Simulation summary

With r2SCAN meta-GGA, we obtain for the point defect Ru_Ga in GaN (charge +1, atom: Ga with 4 N at 1.93 to 1.98 Å, 3.2 Å from the defect) a net Bader charge on Ga in the ground state of 1.61 e and a defect-induced change in the Bader charge on gallium of 0.00 e.